DFT results

[PBEsol on HSE06 geometries] baddeleyite (ZrO₂), hydrogen–oxygen complex (Hᵢ–Oᵢ), charge 0, spin 1/2, about C1 symmetry, nucleus: Zr with 8 O at 2.06 to 2.36 Å, 4.26 Å from the atom with the most spin (remark: this charge is never the stable one): CQ(⁹¹Zr) = -28.9 MHz, local spin population from Voronoi analysis = 0.012 electrons